At the G₀W₀@r2SCAN level, hexagonal Sc$_2$NS (P6$_3$/mmc, #194) shows a G0W0 electron lifetime at 2 eV of 3.9 fs, a G0W0 electron inelastic mean free path at 2 eV of 1.4 nm and a G0W0 electron inelastic mean free path at 5 eV of 0.3 nm.
At the G₀W₀@r2SCAN level, monoclinic PtAl$_4$ (C2/m, #12) (start: r²SCAN) shows a G0W0 electron lifetime at 2 eV of 15.2 fs, a G0W0 electron inelastic mean free path at 2 eV of 9.7 nm, an inelastic lifetime τ of 2 eV holes in the G0W0 approximation of 18.0 fs, an inelastic mean free path (IMFP) of 2 eV holes from G₀W₀ of 12.5 nm and a G0W0 electron inelastic mean free path at 5 eV of 2.2 nm.
At the G₀W₀@r2SCAN level, L10 MgIn shows a G0W0 electron lifetime at 2 eV of 10.9 fs, a G0W0 electron inelastic mean free path at 2 eV of 16.4 nm, a G0W0 electron inelastic mean free path at 5 eV of 3.6 nm, an inelastic lifetime τ of 2 eV holes in the G0W0 approximation of 9.0 fs and an inelastic mean free path (IMFP) of 2 eV holes from G₀W₀ of 11.7 nm.
At the G₀W₀@r2SCAN level, HfBeSi (I41md) shows a G0W0 electron lifetime at 2 eV of 24.9 fs, a G0W0 electron inelastic mean free path at 2 eV of 15.3 nm, a G0W0 electron inelastic mean free path at 5 eV of 1.4 nm, an inelastic lifetime τ of 2 eV holes in the G0W0 approximation of 25.0 fs and an inelastic mean free path (IMFP) of 2 eV holes from G₀W₀ of 11.1 nm.
According to G₀W₀@r2SCAN, hexagonal Cu$_3$Sn (P6$_3$/mmc, #194) has a G0W0 electron lifetime at 2 eV of 16.0 fs, a G0W0 electron inelastic mean free path at 2 eV of 15.0 nm, a G0W0 electron inelastic mean free path at 5 eV of 4.0 nm, an inelastic lifetime τ of 2 eV holes in the G0W0 approximation of 21.4 fs and an inelastic mean free path (IMFP) of 2 eV holes from G₀W₀ of 6.0 nm.
At the G₀W₀@r2SCAN level, B31 NiSi shows a G0W0 electron lifetime at 2 eV of 9.7 fs, a G0W0 electron inelastic mean free path at 2 eV of 7.2 nm, a G0W0 electron inelastic mean free path at 5 eV of 2.2 nm, an inelastic lifetime τ of 2 eV holes in the G0W0 approximation of 11.6 fs and an inelastic mean free path (IMFP) of 2 eV holes from G₀W₀ of 1.8 nm.
According to G₀W₀@r2SCAN, orthorhombic Ag$_2$Hg (Immm, #71) has a G0W0 electron lifetime at 2 eV of 14.2 fs, a G0W0 electron inelastic mean free path at 2 eV of 17.6 nm, a G0W0 electron inelastic mean free path at 5 eV of 4.4 nm, an inelastic lifetime τ of 2 eV holes in the G0W0 approximation of 13.5 fs and an inelastic mean free path (IMFP) of 2 eV holes from G₀W₀ of 15.5 nm.
According to G₀W₀@r2SCAN, tetragonal Mo$_2$S (P4/nmm, #129) has a G0W0 electron lifetime at 2 eV of 5.4 fs, a G0W0 electron inelastic mean free path at 2 eV of 1.5 nm, a G0W0 electron inelastic mean free path at 5 eV of 0.9 nm, an inelastic lifetime τ of 2 eV holes in the G0W0 approximation of 7.5 fs and an inelastic mean free path (IMFP) of 2 eV holes from G₀W₀ of 3.0 nm.
According to G₀W₀@r2SCAN, hexagonal MgBeSi (P6$_3$/mmc, #194) has a G0W0 electron lifetime at 2 eV of 14.0 fs, a G0W0 electron inelastic mean free path at 2 eV of 13.4 nm, a G0W0 electron inelastic mean free path at 5 eV of 2.5 nm, an inelastic lifetime τ of 2 eV holes in the G0W0 approximation of 9.1 fs and an inelastic mean free path (IMFP) of 2 eV holes from G₀W₀ of 7.9 nm.
At the G₀W₀@r2SCAN level, tetragonal HfCl (P4/nmm, #129) shows a G0W0 electron lifetime at 2 eV of 3.4 fs, a G0W0 electron inelastic mean free path at 2 eV of 1.1 nm, a G0W0 electron inelastic mean free path at 5 eV of 0.4 nm, an inelastic lifetime τ of 2 eV holes in the G0W0 approximation of 1.7 fs and an inelastic mean free path (IMFP) of 2 eV holes from G₀W₀ of 0.7 nm.
According to G₀W₀@r2SCAN, anti-CdI2-type Ti$_2$O (P$\bar{3}$m1, #164) has a G0W0 electron lifetime at 2 eV of 5.1 fs, a G0W0 electron inelastic mean free path at 2 eV of 1.5 nm, a G0W0 electron inelastic mean free path at 5 eV of 0.7 nm, an inelastic lifetime τ of 2 eV holes in the G0W0 approximation of 4.8 fs and an inelastic mean free path (IMFP) of 2 eV holes from G₀W₀ of 1.1 nm.
At the G₀W₀@r2SCAN level, rhombohedral Ti$_4$C$_3$ (R$\bar{3}$m, #166) (start: r²SCAN) shows a G0W0 electron lifetime at 2 eV of 5.0 fs, a G0W0 electron inelastic mean free path at 2 eV of 1.5 nm, an inelastic lifetime τ of 2 eV holes in the G0W0 approximation of 9.0 fs, an inelastic mean free path (IMFP) of 2 eV holes from G₀W₀ of 3.0 nm and a G0W0 electron inelastic mean free path at 5 eV of 0.4 nm.